DFT results

Task: estimate the r2SCAN+rVV10 result for monoclinic MoZrTiSe6 in Cm, #8.
Answer: mean distance from the Mo site to its 6 nearest neighbours 2.574 Å

Q: What does rVV10 give for monoclinic MoSeTe in C2/m, #12?
A: The mean distance from the Mo site to its 6 nearest neighbours is 2.686 Å.

Q: What does HSE06 give for monoclinic Ba2PbMoO6 in C2/m, #12?
A: The mean distance from the Mo site to its 6 nearest neighbours is 1.916 Å.

Task: estimate the r2SCAN+D3(BJ) result for monoclinic MoSSe in Pm, #6.
Answer: mean distance from the Mo site to its 6 nearest neighbours 2.464 Å